Simulation summary

* free-standing (100) slab of antipolar orthorhombic (Pbca) HfO₂ with 6 cation layers, indexing cell 10.0 Å × 5.2 Å × 5.0 Å, H₂O uptake of 3 per 26 Å² per side: r2SCAN+rVV10 (remark: not checked against measurements; some molecules are loosely bound and turn easily; sensitive to the arrangement of H; the k-mesh can miss a band edge) χ (bulk CBM, two-surface average) 2.97 eV